α-quartz SiO2(0001) surface with 9.7 geminal OH groups per nm², etch step (*O)SiF3 + SF4(g) → *OSF3 + SiF4(g) (SF4 breaking the last Si-O back bond; once the site has reacted with 1 HF), supercell cross-section 1.44 nm² by r²SCAN+rVV10 → highest occupied level of the slab (before the step, relative to vacuum) -8.18 eV, lowest unoccupied level of the slab (before the step, relative to vacuum) -1.93 eV, highest occupied level of the slab (after the step, with any gaseous product gone, relative to vacuum) -7.88 eV, lowest unoccupied level of the slab (after the step, with any gaseous product gone, relative to vacuum) -3.12 eV
slab of Ge(111) whose top-layer atoms are each capped with one H, etch step (*Ge)SiF3 + HF(g) + H2O(g) → *GeH + H2O(g) + SiF4(g) (HF breaking the last Si-Ge back bond, with H2O as the proton's relay), supercell cross-section 1.25 nm² by r²SCAN+rVV10 (remark: its k-points omit Γ, so the gap may be too wide; other bonds change too) → highest occupied level of the slab (after the step, with any gaseous product gone, relative to vacuum) -4.69 eV, lowest unoccupied level of the slab (after the step, with any gaseous product gone, relative to vacuum) -3.20 eV
a-Si2N2O with coverages of 1.7 nm⁻² for NH2, 3.4 nm⁻² for OH and 3.4 nm⁻² for NH, etch step (*O)Si(OH)3 + H2O(g) → *OH + Si(OH)4(g) (H2O breaking the last Si-O back bond, with a neighbouring group of the surface as the proton's relay; once the site has reacted with 2 H2O), four-coordinate Si site, Si-O = 1.62/1.62/1.63/1.63 Å in the initial state, 1.62 Å bond dissociates, 1.18 nm² periodic cell by r²SCAN+rVV10 (remark: one patch of a glass that a learned potential made; one site of one small amorphous model; the surface is metastable, as it has a lower form) → highest occupied level of the slab (before the step, relative to vacuum) -5.84 eV, lowest unoccupied level of the slab (before the step, relative to vacuum) -1.36 eV